| compound | symmetry | theory | theoretical Eg (direct) [eV] |
|---|---|---|---|
| NiSi3P4 | I-42m | HSE | 1.00 |